DFT results

At the r²SCAN on r²SCAN+rVV10 geometries level, an O atom (in a molecule with no bond to the surface; bonded to C and Si; accepting 2 H bonds from O) of intact adsorbed SiMe3(OEt) on hydroxylated α-Al2O3(0001) (15.3 bridging OH/nm²) (adsorbed at an areal density of 0.73/nm²) shows a Bader charge of O (ground state) of -1.40 e, a Bader charge of O (with the core hole, counting its charge) of -0.80 e and an adsorbate's gain of Bader electrons with the core hole (which overstates the charge transfer) of 0.08.
According to DFT-HSE06, an Al–F defect pair (Al_Ti–F_O) in rutile titania (charge +1, spin 1/2, about C1 symmetry, nucleus: O with 2 Ti at 1.87 to 2.03 Å and 1 Al at 1.93 Å, 2.66 Å from the atom with the most spin) has a principal ¹⁷O hyperfine value (smallest in size) of -0.91 MHz, a principal ¹⁷O hyperfine value (middle in size) of -1.18 MHz, a principal ¹⁷O hyperfine value (largest in size) of -16.8 MHz and a core-polarization part of the isotropic ¹⁷O hyperfine coupling of 4.28 MHz.